{"formula": "single Sn adatom at an A step (with a square microfacet) of Ir(111)", "xc": "transition-state theory on r²SCAN+rVV10", "remark": "this method missed its lab check on barriers; only a scale, as the barrier is under 3 kT", "rate per path of descending the step by a hop (400 °C) [s⁻¹]": 1.1e+11}
{"formula": "a single Zn adatom at an A step (with a square microfacet) of Rh(111)", "xc": "transition-state theory on PBEsol", "remark": "the same calculation in r2SCAN+rVV10 missed its lab check on barriers", "rate per path of descending the step by a hop (25 °C) [s⁻¹]": 2.9e+07, "rate per path of descending the step by a hop (100 °C) [s⁻¹]": 2.7e+08, "rate per path of descending the step by a hop (250 °C) [s⁻¹]": 3.5e+09, "rate per path of descending the step by a hop (400 °C) [s⁻¹]": 1.4e+10}
{"formula": "single Pd adatom at an A step (with a square microfacet) of Ti(0001)", "xc": "transition-state theory on r²SCAN+rVV10 with PBEsol's prefactor", "remark": "this method missed its lab check on barriers", "rate per path of descending the step by a hop (25 °C) [s⁻¹]": 2.3e-07, "rate per path of descending the step by a hop (100 °C) [s⁻¹]": 0.0015, "rate per path of descending the step by a hop (250 °C) [s⁻¹]": 32, "rate per path of descending the step by a hop (400 °C) [s⁻¹]": 8200}
{"formula": "a single Mg adatom at a close-packed step of Ag(100)", "xc": "transition-state theory on r²SCAN+rVV10", "remark": "this method missed its lab check on barriers", "rate per path of descending the step by a hop (25 °C) [s⁻¹]": 4700, "rate per path of descending the step by a hop (100 °C) [s⁻¹]": 320000, "rate per path of descending the step by a hop (250 °C) [s⁻¹]": 4e+07, "rate per path of descending the step by a hop (400 °C) [s⁻¹]": 5.7e+08}